formula, space group, theory, result
monoclinic sodium thallium ruthenium chloride NaTlRuCl6, C2, r2SCAN+rVV10, absolute value of the nuclear quadrupole coupling constant of ruthenium 217 MHz; highest Ru NQR frequency 63.6 MHz
trigonal sodium lithium molybdenum bromide NaLiMoBr6, P-31c, HSE06 hybrid DFT, theoretical bandgap energy 0.90 eV
CsNaSnF6, Pbcn, r2SCAN meta-GGA, main component V_zz of the EFG tensor at Na 0.25 ×10²¹ V/m²; asymmetry parameter η of the Na EFG tensor 0.49; absolute value of the nuclear quadrupole coupling constant of sodium 0.626 MHz; highest Na NQR frequency 0.325 MHz; main component V_zz of the EFG tensor at Sn 2.47 ×10²¹ V/m²; asymmetry parameter η of the Sn EFG tensor 0.57
triclinic C10H10BCl3CuF4N2S2, P-1, r2SCAN+rVV10 shifted to the HSE06 gap, refractive index at 589 nm for light polarized nearly perpendicular to the ab plane 1.70; index of refraction at 589 nm along a principal axis tilted 13° from a 1.84; n(589 nm) at 22° from the b axis 1.92